DFT results

With r²SCAN ΔSCF on r²SCAN+rVV10 geometries, we obtain for a surface Al atom (bonded to 3 N, and to O of the adsorbate; 1.7 Å below the adsorbate-free surface's top heavy atom) beside intact adsorbed MeOH on AlN(0001), with three F for every four top Al atoms (coverage 1.00 per nm²) (remark: its lab check passed, but had no case like this; the slab has an unscreened polarization field; the slab's own field lowers the top's lines by roughly 0.55 eV against the substrate's; its calibration, in a metal, may not carry over; a bond of the surface opens) a binding energy Eb of the aluminum 2p3/2 level with respect to the vacuum level of the surface without adsorbates (calibrated to one measured line) of 80.38 eV.
With r²SCAN ΔSCF on r²SCAN+rVV10 geometries, we obtain for a surface Al atom (bonded to 7 Al, and to F of the adsorbate; 0.3 Å above the adsorbate-free surface's top heavy atom) beside reacted SF6 (split into F3S (with no bond to the surface) and 3 × F (on Al)) on Al(111) (clean surface) (coverage 0.91 per nm²) (remark: its lab check passed, but had no case like this; other products may be lower) an Al 2p3/2 binding energy (referenced to the Fermi level, calibrated to one measured line) of 72.93 eV, an Al 2p3/2 chemical shift referenced to the substrate's own Al 2p3/2 line of 0.28 eV, an initial-state contribution to the substrate-referenced aluminum 2p3/2 binding-energy shift of 0.02 eV and a ΔBE_final(Al 2p3/2) vs. substrate peak of 0.26 eV.
Calculations on a surface Al atom (bonded to 3 O, and to N of the adsorbate; 0.4 Å above the adsorbate-free surface's top heavy atom; Al-O 1.73 to 1.75 Å, Al-adsorbate N 1.94 Å) beside intact adsorbed Ta(NMe2)5 on clean (0001) face of Al2O3 in the alpha phase (coverage 0.73 per nm²) with r²SCAN ΔSCF on r²SCAN+rVV10 geometries (remark: its lab check passed, but had no case like this; partly dissociated, with a bond stretched by over 18%; its calibration, in a metal, may not carry over; at best metastable, as a reacted form is lower) yield a binding energy Eb of the aluminum 2p3/2 level with respect to the vacuum level of the surface without adsorbates (calibrated to one measured line) of 77.63 eV.